Calculated properties

Task: estimate the B3LYP-D4/C-PCM with no outer waters result for the [B(C2O4)(OH)(H2O)] species in an aqueous medium (tetrahedral, singlet, ligand bound by 2 carboxyl O; ligand, in any protonation state: oxalate).
Answer: shortest bond length from B to the ligand's carboxyl O 1.483 Å, longest bond length from B to the ligand's carboxyl O 1.489 Å, bond length from B to hydroxide 1.387 Å and bond length from B to water 1.563 Å